{"formula": "tetragonal Nb3Ni2", "sg": "I4/mmm", "xc": "DFT-r2SCAN", "out-of-plane (c-axis) ρλ product [10⁻¹⁶ Ω m²]": 17.21}
{"formula": "Ti3Co2Cu", "sg": "P4/mmm", "case": "-3% biaxial strain in the (001) plane", "xc": "PET-OMat-S (machine-learned potential)", "lowest q = 0 optical phonon frequency ν_opt (minus sign if imaginary) [cm-1]": 89.07}
{"formula": "BaPBiO6", "sg": "P312", "xc": "PET-MAD-S 1.6+D3(BJ) (machine-learned potential)", "lowest q = 0 optical phonon frequency ν_opt (minus sign if imaginary) [cm-1]": 96.17}
{"formula": "monoclinic WAs2", "sg": "C2/m", "case": "+2.4% biaxial strain in the (010) plane", "xc": "PET-OMat-S (machine-learned potential)", "remark": "without LO-TO splitting", "ω_max(Γ) [cm-1]": 262}